compound; functional; remark; result
silicon boron aluminum oxynitride glass (Si0.42B0.37Al0.21O0.734N0.651); r2SCAN+rVV10; a learned potential made the glass; "density 2.550 g/cm³; Young's modulus 126.412 GPa; mean coordination of the cations 3.663; mean bond length 1.643 Å; formation energy -1.917 eV/atom"
amorphous Si84Al16 oxide; r2SCAN+rVV10; a learned potential made the glass; "Cahill-Pohl minimum thermal conductivity at 300 K 1.0 W/(m K); Cahill-Pohl minimum thermal conductivity at high temperature 1.2 W/(m K); longitudinal speed of sound 5.86 km/s; transverse speed of sound 3.50 km/s"